r2SCAN+rVV10 predicts that hexagonal ZnS (10-10) [4H polytype] with a cubic La (111) overlayer (remark: this method failed a lab check: work of separation) has a work of separation of 2.08 J/m².
r2SCAN+rVV10 predicts that Li2PdO2 (011) with a K3As (0001) overlayer has a work of separation of 0.62 J/m², a shortest distance across of 2.69 Å and an interface dipole of -0.46 eV.
r2SCAN+rVV10 with HSE06 band edges gives the CuAlS2 (101)/AlP (110) interface a valence offset (film less substrate) of 0.02 eV and a conduction offset (film less substrate) of 0.89 eV.
r2SCAN with HSE06 band edges predicts that V3Pd on CdS(0001) (remark: this method failed its lab check) has an electron barrier of -0.36 eV and a hole barrier of 2.52 eV.